TASK on r2SCAN geometries run on B-doped Si₃Ge (P-4m2, 2.08% of Ge sites substituted, 2.5×10²⁰ cm⁻³), chemically ordered alloy, periodic neutral impurities, r2SCAN lattice of the undoped host, spin-orbit coupling neglected (remark: not checked against measurements) finished: valence-band shift ΔEv relative to the undoped crystal, aligned at the host cores = 0.029 eV, unfolded weight at the valence band edge Ev = 99 %, B-projected weight of the valence-band edge = 0.9 %, ΔE_CBM (doped minus undoped, host cores aligned) = 0.027 eV, spectral weight retained by the conduction band edge = 99 %, projection of the CBM state onto B = 0.2 %
TASK on r2SCAN geometries run on beta-Ga₂O₃ (C2/m) containing 1.6×10²¹ cerium atoms per cubic centimeter in place of 4.17% of its gallium atoms, periodic neutral impurity centers of C1h symmetry, 6 O in the first coordination shell, pristine r2SCAN lattice vectors, non-SOC calculation (remark: not checked against measurements; dopant states pin the Fermi level, so the carrier count is an estimate) finished: valence-band shift ΔEv relative to the undoped crystal, aligned at the host cores = -0.027 eV, unfolded weight at the valence band edge Ev = 55 %, Ce-projected weight of the valence-band edge = 1.8 %, VBM spin splitting (minority − majority) = 0.001 eV, ΔE_CBM (doped minus undoped, host cores aligned) = 0.135 eV, spectral weight retained by the conduction band edge = 90 %
HSE06 on r2SCAN geometries run on Sn-doped 4H-SiC (P6₃mc, 3.0×10²¹ cm⁻³, 6.25% of Si sites substituted), ordered array of neutral impurities on hexagonal (h) sites, 4 nearest-neighbor C, pure host's r2SCAN lattice, local symmetry 3m, spin-orbit coupling neglected (remark: not checked against measurements; another form is close in energy, and other methods may prefer it) finished: valence-band shift ΔEv relative to the undoped crystal, aligned at the host cores = 0.142 eV, unfolded weight at the valence band edge Ev = 75 %, Sn-projected weight of the valence-band edge = 11 %, ΔE_CBM (doped minus undoped, host cores aligned) = 0.078 eV, spectral weight retained by the conduction band edge = 95 %, projection of the CBM state onto Sn = 4.6 %
TASK on r2SCAN geometries run on Ge-doped 4H-SiC (P6₃mc, 1.3×10²¹ cm⁻³, 2.78% of Si sites substituted), ordered array of neutral impurities on hexagonal (h) sites, 4 nearest-neighbor C, pure host's r2SCAN lattice, local symmetry 3m, spin-orbit coupling neglected (remark: not checked against measurements; another form is close in energy, and other methods may prefer it) finished: valence-band shift ΔEv relative to the undoped crystal, aligned at the host cores = 0.012 eV, unfolded weight at the valence band edge Ev = 99 %, Ge-projected weight of the valence-band edge = 1.2 %, ΔE_CBM (doped minus undoped, host cores aligned) = 0.025 eV, spectral weight retained by the conduction band edge = 99 %, projection of the CBM state onto Ge = 1.7 %
LAK on r2SCAN geometries run on SiGe (F-43m) with B on 3.7% of the Ge sites (8.7×10²⁰ cm⁻³), ordered alloy, periodic array of neutral dopants, at the undoped r2SCAN lattice, no spin-orbit coupling (remark: not checked against measurements) finished: valence-band shift ΔEv relative to the undoped crystal, aligned at the host cores = 0.075 eV, unfolded weight at the valence band edge Ev = 99 %, B-projected weight of the valence-band edge = 1.8 %, ΔE_CBM (doped minus undoped, host cores aligned) = 0.049 eV, spectral weight retained by the conduction band edge = 98 %, projection of the CBM state onto B = 0.5 %
r2SCAN run on In2O3 (Ia-3) with Nb on 3.12% of the In sites (9.5×10²⁰ cm⁻³), periodic array of neutral dopants, site beside 6 O, at the undoped r2SCAN lattice, site symmetry 2, no spin-orbit coupling (remark: not checked against measurements; another form is close in energy, and other methods may prefer it) finished: valence-band shift ΔEv relative to the undoped crystal, aligned at the host cores = -0.080 eV, unfolded weight at the valence band edge Ev = 89 %, Nb-projected weight of the valence-band edge = 0.0 %, ΔE_CBM (doped minus undoped, host cores aligned) = -0.001 eV, spectral weight retained by the conduction band edge = 98 %, projection of the CBM state onto Nb = 0.5 %
HSE06 on r2SCAN+rVV10 geometries run on 2H-MoSe2 (P63/mmc) with Nb on 4.17% of the Mo sites (6.7×10²⁰ cm⁻³), bulk layered crystal, periodic array of neutral dopants, at the undoped r2SCAN+rVV10 lattice, no spin-orbit coupling (remark: not checked against measurements) finished: valence-band shift ΔEv relative to the undoped crystal, aligned at the host cores = 0.103 eV, unfolded weight at the valence band edge Ev = 97 %, Nb-projected weight of the valence-band edge = 3.0 %, ΔE_CBM (doped minus undoped, host cores aligned) = 0.036 eV, spectral weight retained by the conduction band edge = 98 %, projection of the CBM state onto Nb = 0.6 %
TASK on r2SCAN+rVV10 geometries run on 2H-phase MoS₂ (P63/mmc) with 2.08% As-for-S substitution (dopant concentration 7.7×10²⁰ cm⁻³), layered bulk crystal, periodic neutral dopants, pristine r2SCAN+rVV10 cell, no SOC (remark: not checked against measurements) finished: valence-band shift ΔEv relative to the undoped crystal, aligned at the host cores = 0.085 eV, unfolded weight at the valence band edge Ev = 96 %, As-projected weight of the valence-band edge = 2.1 %, ΔE_CBM (doped minus undoped, host cores aligned) = 0.012 eV, spectral weight retained by the conduction band edge = 96 %, projection of the CBM state onto As = 0.1 %
r2SCAN run on Si (Fd-3m) with Al on 1.85% of the Si sites (9.2×10²⁰ cm⁻³), periodic array of neutral dopants, at the undoped r2SCAN lattice, no spin-orbit coupling (remark: not checked against measurements) finished: valence-band shift ΔEv relative to the undoped crystal, aligned at the host cores = 0.166 eV, unfolded weight at the valence band edge Ev = 89 %, Al-projected weight of the valence-band edge = 4.8 %, ΔE_CBM (doped minus undoped, host cores aligned) = 0.065 eV, spectral weight retained by the conduction band edge = 99 %, projection of the CBM state onto Al = 1.3 %
r2SCAN run on InP:Cd (F-43m, N_Cd = 3.1×10²⁰ cm⁻³, 1.56% of In sites), non-SOC calculation, ordered array of charge-neutral dopants, undoped r2SCAN+rVV10 cell parameters (remark: not checked against measurements) finished: valence-band shift ΔEv relative to the undoped crystal, aligned at the host cores = 0.053 eV, unfolded weight at the valence band edge Ev = 95 %, Cd-projected weight of the valence-band edge = 1.7 %, ΔE_CBM (doped minus undoped, host cores aligned) = 0.030 eV, spectral weight retained by the conduction band edge = 99 %, projection of the CBM state onto Cd = 0.3 %
TASK on r2SCAN geometries run on InP (F-43m) with Ge on 6.25% of the In sites (1.2×10²¹ cm⁻³), periodic array of neutral dopants, at the undoped r2SCAN+rVV10 lattice, no spin-orbit coupling (remark: not checked against measurements; its carriers are neither clearly free nor bound) finished: valence-band shift ΔEv relative to the undoped crystal, aligned at the host cores = -0.058 eV, unfolded weight at the valence band edge Ev = 98 %, Ge-projected weight of the valence-band edge = 0.6 %, VBM spin splitting (minority − majority) = 0.034 eV
TASK on r2SCAN+rVV10 geometries run on As-substituted 2H-MoSe₂ (P63/mmc, 6.25% of the Se sublattice, 2.0×10²¹ dopants/cm³), layered bulk crystal, periodic neutral dopants, pristine r2SCAN+rVV10 cell, no SOC (remark: not checked against measurements) finished: valence-band shift ΔEv relative to the undoped crystal, aligned at the host cores = 0.292 eV, unfolded weight at the valence band edge Ev = 80 %, As-projected weight of the valence-band edge = 11 %, ΔE_CBM (doped minus undoped, host cores aligned) = 0.054 eV, spectral weight retained by the conduction band edge = 93 %, projection of the CBM state onto As = 0.5 %